{"formula": "PtScF6", "sg": "P-1", "xc": "HSE06", "high-frequency dielectric constant ε∞": 2.64, "refractive index n": 1.62, "linear birefringence": 0.089, "normal-incidence reflectance below the band gap": 0.057, "electronic dipole polarizability [Å³ per formula unit]": 9.34}